Computed values

Crystal & Symmetry & Case & Theory & Remark & Result \\
\hline
Fe_Se in free-standing monolayer 2H-MoSe₂ & - & - & DFT-HSE06 & - & ground-state charge for electron chemical potential at midgap 0.00 e; q_max (stable charge states) 1 e; lowest stable charge state -1 e \\
isolated neutral B–Na atom pair & - & lowest-energy state found, with respect to the isolated atoms & scalar-relativistic LDA & not checked against measurements & interatomic potential energy U(r) at r = 1.2 Å 7.943 eV; interatomic potential energy U(r) at r = 1.3 Å 5.638 eV; interatomic potential energy U(r) at r = 1.4 Å 3.876 eV; interatomic potential energy U(r) at r = 1.5 Å 2.517 eV; interatomic potential energy U(r) at r = 1.6 Å 1.484 eV; interatomic potential energy U(r) at r = 1.8 Å 0.180 eV \\
amorphous In-Ga-Zn oxide (In:Ga:Zn = 4:1:1) & - & In atom (bonded to 5 O and 1 H; to 6 O without the defect; 2.14 Å from the defect) at an O vacancy holding two H (charge +2; as one H on metal and a hydroxyl; the missing O was bonded to 3 In and 1 Ga; nearest metals In at 2.2 Å, In at 2.2 Å, In at 2.3 Å, Ga at 2.4 Å and In at 3.1 Å) & HSE06 on r²SCAN geometries & such values missed their lab check, which had only other elements; a learned potential made the glass & QCC C_Q for In-115 213 MHz \\
amorphous phase of In-Ga-Zn-O with 1:3:6 cation stoichiometry & - & In atom (bonded to 5 O at 2.05 to 2.35 Å), pristine, quenched model 1 & HSE06 on r²SCAN geometries & such values missed their lab check, which had only other elements; a learned potential made the glass & QCC C_Q for In-115 254 MHz \\
Si(111), with one H on each top Si atom, after replacing 0.9 H per nm² by F & - & 1.15 nm² cell & r²SCAN+rVV10 & from a provisional projection & ICOHP(F-Si), mean for added F bonded to 1 Si -7.89 eV; ICOBI_avg (F–Si) for added F with 1 F–Si bonds 0.64 \\
Al3Zr & Pm-3m & interstitial Zr, in an open site, not as a dumbbell, lowest such form found & PBEsol + dilute-defect thermodynamics with r²SCAN vibrations & not checked against measurements & log10 of the equilibrium defect concentration per lattice site at 400 °C in the stoichiometric crystal -25.4; log10 of the equilibrium defect concentration per lattice site at 400 °C with 0.2 at.% excess Al -28.7; log10 of the equilibrium defect concentration per lattice site at 400 °C with 0.2 at.% excess Zr -22.7 \\
gaseous W(OMe) & - & name: methoxotungsten & B2GP-PLYP-D3(BJ)//ωB97X-D3(BJ) & not checked against measurements; a ground state's spin is unsure & vertical ionization energy 7.06 eV; adiabatic ionisation energy 7.00 eV; vertical EA 0.46 eV; AEA 0.65 eV \\
gas-phase reaction B(OMe)3 + H2O → B(OH)(OMe)2 + MeOH & - & - & ωB97M(2)//PBE0-D3(BJ) & not checked against measurements & ΔrH(298 K) 6.4 kJ mol⁻¹ \\
amorphous In-Ga-Zn oxide (In:Ga:Zn = 1:2:1) & - & O atom (neighbours Zn at 1.93 Å (which has 4 O), In at 2.04 Å (5 O), In at 2.20 Å (6 O)), defect-free, quenched sample 1 & DFT-r2SCAN & not checked against measurements; a learned potential made the glass & ΔE_B(O 1s, initial state) with respect to the pristine-film O average -0.21 eV \\
reaction Mo((CH3)3CNH2)((CH3)3CN)N* → Mo((CH3)3CN)N* + (CH3)3CNH2* on Mo/N-terminated β-Mo2N(001) & - & - & rev-vdW-DF2 & this method puts whole depositions too far uphill; the program warned about an electronic state & reaction energy for separately adsorbed reactants and products 0.01 eV \\
A-type La₂O₃ & - & V_La, spin magnetic moments of 1 and 0 μB in charge states 0 and -1, respectively, metastable in charge state -1 & DD-r²SCAN & the same atoms are lower as another defect; from an extrapolated curve; such values missed their lab check & structural relaxation energy of the q = 0 state from the atomic positions of the q = -1 state 1.42 eV; HR factor, q = 0, starting at the q = -1 geometry 46 \\
amorphous phase of In-Ga-Zn-O with 2:2:1 cation stoichiometry & - & O atom (bonded to 1 In, 1 Ga and 1 Zn; 3.95 Å from the defect) at interstitial H (charge -1; as H on metal; nearest metals Ga at 1.8 Å, In at 1.9 Å, Ga at 2.8 Å, In at 3.1 Å and In at 3.3 Å) & HSE06 on r²SCAN geometries & such values missed their lab check; a learned potential made the glass; usually not the lowest form at this charge & ¹⁷O C_Q 4.48 MHz \\